MgTiAu4 [P4/mmm], (110) surface, 9.6 Å film | MS1 (remark: doubtful: it includes the strain energy of another functional's geometry) | specific surface energy 1.12 J m-2
(110) Zr2Ni2In surface [Cmmm, #65], slab thickness = 3.8 Å | DFT (r2SCAN) | specific surface energy 1.98 J m-2
(100) LiCaBi surface [Pnma, #62], slab thickness = 7.7 Å | hybrid DFT (HSE06) | specific surface energy 0.79 J m-2
(001) TaMoB surface [Cmcm, #63], slab thickness = 6.3 Å | rev-vdW-DF2 (remark: doubtful: it includes the strain energy of another functional's geometry) | specific surface energy 3.75 J m-2